First-principles data

With PBEsol + non-self-consistent spin-orbit coupling on rescaled r2SCAN geometries, we obtain for a freestanding 1.78-nm-thick (111)-oriented thin film of cubic Ir (iridium) [Fm-3m] (slab of 8 atomic layers, ordered H adlayer (7.8 atoms/nm²) on the top surface, 300 K, transport along [1-21]) (remark: not checked against measurements) a ballistic conductance per width of 31.8 G₀/nm, a ballistic conductance per cross-sectional area of 1.39 ×10¹⁵ S/m², a ratio to the bulk's ballistic conductance per area of 0.724, a ratio to the bulk's conductivity (at the same constant relaxation time) of 0.553 and a ratio to the clean film's ballistic conductance (along the same crystal direction) of 0.874.
With PBEsol + non-self-consistent spin-orbit coupling on rescaled r2SCAN geometries, we obtain for a freestanding 1.76-nm-thick (11-20)-oriented thin film of hexagonal Ru (ruthenium metal) [P63/mmc] (13-layer slab at 300 K, current in the [1-100] direction) (remark: not checked against measurements; functionals differ widely on its moments) a ballistic conductance per width (Fermi level shifted by -0.2 eV) of 14.6 G₀/nm, a ballistic conductance per width (Fermi level shifted by -0.1 eV) of 14.9 G₀/nm, a ballistic conductance per width (Fermi level shifted by +0.1 eV) of 17.0 G₀/nm and a ballistic conductance per width (Fermi level shifted by +0.2 eV) of 17.3 G₀/nm.